Calculated properties

orthorhombic Ta4Ga3Al [Pmm2] | PET-OMat-S (machine-learned potential) (remark: without LO-TO splitting) | maximum zone-center phonon frequency (no LO-TO splitting) 417 1/cm